- CuO (Fm-3m): r²SCAN-L density of states within about 0.4 eV of the Fermi energy 0.765 states/eV per atom
- monoclinic HfS$_3$SnTe (No. 8): HLE17 density of states within about 0.4 eV of the Fermi energy 0.078 states/eV per atom
- alpha-iron disilicide, substitutional Pt on the Si site, dopant: Pt, 12.5%: r²SCAN (remark: doubtful: the average over energy may be far from the value at the Fermi level itself, and can even change the other way) density of states within about 0.4 eV of the Fermi energy 0.420 states/eV per atom
- Hf2Zr4CoIn2 (Amm2): GGA-PBEsol density of states within about 0.4 eV of the Fermi energy 1.062 states/eV per atom, ΔH$_{mix}$ relative to Zr$_6$CoIn$_2$ (P$\bar{6}$2m) and Hf$_6$CoIn$_2$ (P$\bar{6}$2m) 17.33 meV/atom
- orthorhombic Hf$_4$N$_2$Si (No. 63), substitutional In on the Si site, 1 of 4 replaced: MS-B86bl density of states within about 0.4 eV of the Fermi energy 0.377 states/eV per atom
- tetragonal P$_3$Pd$_4$SbSr$_2$ (No. 115), neutral H in an interstitial position, supercell size: 30 atoms: HSE density of states within about 0.4 eV of the Fermi energy 0.359 states/eV per atom
- rhombohedral I$_6$Na$_2$Tc (No. 148): LDA density of states within about 0.4 eV of the Fermi energy 0.835 states/eV per atom
- monoclinic S$_5$Se$_3$Sn$_3$W (No. 8), substitutional As on the S site (site 1 of 3), 1 of 10 replaced: r²SCAN density of states within about 0.4 eV of the Fermi energy 0.268 states/eV per atom
- Au13Ag3 (Amm2), neutral Ag-on-Au antisite (site 7 of 7), 32-atom cell: GGA-PBEsol density of states within about 0.4 eV of the Fermi energy 0.287 states/eV per atom
- orthorhombic GeMoSiTi (No. 25): HSE density of states within about 0.4 eV of the Fermi energy 0.431 states/eV per atom
- hexagonal Ag$_7$Pd$_2$ (No. 189), substitutional Li on the Ag site (13-fold site), 1 of 21 replaced: HSE density of states within about 0.4 eV of the Fermi energy 0.231 states/eV per atom
- MoP2 (Cmc21), F substituting for P (5-fold site), 1 in 24: vdW-DF3-opt2 density of states within about 0.4 eV of the Fermi energy 0.326 states/eV per atom